First-principles data

compound, symmetry, case, measured, functional, remark, magnetization M [μ_B/atom]
MnBr2, R-3m, -, -, DFT-LDA, not the ground state, 1.67
B2 CoFe, Pm3̄m, -, saturation moment per atom = 2.5 μB (0 K), r2SCAN+rVV10, -, 2.40
CrSb (chromium antimonide), P6₃/mmc, at the lattice parameters of TiSb, -, DFT (PBE), -, 1.51
EuPdCdCu, F-43m, -, -, DFT (PBEsol), -, 1.71
CoVS2Br2, -, sheet, -, revPBE, -, 0.35
L12 Fe3Ga, Pm-3m, +1.5% biaxial strain in the (001) plane, -, r2SCAN meta-GGA, -, 1.83
gamma-Ni, -, -, "saturation moment per atom = 0.615 μB (fcc, ground state)", DFT (PBEsol), doubtful, 0.66
CuCrO4, -, sheet, -, RPBE, doubtful, 0.08